Computed values

When Rh(CO)₄* → Rh(CO)₃* + CO* on Rh(111) with 4.0 CO/nm² preadsorbed (lateral cell area: 1.01 nm²) is calculated with rev-vdW-DF2, the dTS(Rh-O), breaking bond is 3.02 Å, the ν‡ (magnitude of the imaginary frequency, fixed slab) is 69 1/cm, the net QTAIM charge on the adsorbate in the transition state is -0.33 e and the E_ZPE(TS) − E_ZPE(IS) is -0.02 eV.